Compound  Case  Functional  Remark  Distance between the central Rh atom and a coordinating O atom [Å]  ∠O–Rh–O [degrees]
gaseous Rh(acac)⁻  doublet, anion of: (acetylacetonato)rhodium  ωB97X-D3(BJ)  a ground state's spin is unsure  2.170  92